DFT results

Pt2Au (Fd-3m, #227) by r2SCAN+rVV10 => computed E_gap 0.00 eV
Ti2YS (R3m, #160) by HSE => computed E_gap 0.00 eV
BiSbS2O2 (Cmcm, #63) by GGA-PBEsol (remark: doubtful: the cell and its end members may not have kept one structure) => energy relative to the composition-weighted average of BiSO and SbSO in their I4/mmm forms -10.85 meV atom⁻¹
SrLaCuIn (F-43m, #216) by GGA-PBEsol (remark: without LO-TO splitting) => top zone-centre optical mode 129 1/cm
AgCu (Pmma, #51) by EAM (force field) => lowest zone-centre optic mode frequency (negative when imaginary) 78.13 1/cm
CuGe2As3 (Cm, #8) by HSEsol => DOS near EF (about ±0.4 eV) 0.056 states/eV per atom
Ti2Pt2GeSi (R3m, #160) by GGA-PBEsol => lowest zone-centre optic mode frequency (negative when imaginary) 89.83 1/cm, mean κ_lat (T = 300 K) 23.97 W m-1 K-1, in-plane (⊥ c) lattice thermal conductivity at 300 K 24.16 W m-1 K-1, lattice thermal conductivity in the c direction at 300 K 23.58 W m-1 K-1, lattice thermal conductivity (κxx + κyy + κzz)/3 at 300 K with one isotope per element 24.53 W m-1 K-1
Pd2Pt3Ag4 (Fmm2, #42) by r²SCAN => avg. distance from Pt to its 12 NNs 2.820 Å
Ga3Al2N3As2 (R3m, #160) by PET-OMAD-S (machine-learned potential) => K0 109 GPa
YSc2InN4 (Pmm2, #25) by GGA-PBEsol => enthalpy of formation -1.43 eV/atom
IrPtNiSi3 (R3m) by HSE (remark: without LO-TO splitting) => top zone-centre optical mode 438 1/cm
Ba2SrCaTe4 (I4/mmm, #139) by DD-r2SCANH => computed E_gap 2.91 eV
Be3Zn2O5 (R3m) by vdW-DF2 (remark: doubtful: it includes the strain energy of another functional's geometry) => enthalpy of formation -2.37 eV/atom
TaMoIr2 (Cmmm, #65) by r²SCAN => DOS near EF (about ±0.2 eV) 0.701 states/eV per atom, average Fermi velocity 5.549 10⁵ m/s, Drude plasma energy ħω_p averaged over directions 7.069 eV, ρ × λ (directional average) 7.001 10⁻¹⁶ Ω m²
Ir2PtNiAl2 (P4mm, #99) by BEEF-vdW => DOS near EF (about ±0.2 eV) 0.755 states/eV per atom, VRH shear modulus G 90.42 GPa, VRH Young's modulus 237.1 GPa, elastic stiffness constant C11 305.4 GPa, elastic stiffness constant C12 146.4 GPa, elastic stiffness constant C13 177.9 GPa
Ni5GeAs (P4/mmm, #123) by BEEF-vdW => volume 12.5 A^3/atom